First-principles data

r2SCAN+U gives VP2O7 (P21) a shear modulus G of 41.8 GPa, an E of 105 GPa, a Poisson's ratio of 0.25, a crystallographic density D_x of 2.97 g/cm^3, a bulk modulus B of 58.0 GPa and an elastic anisotropy index Aᵁ of 3.2.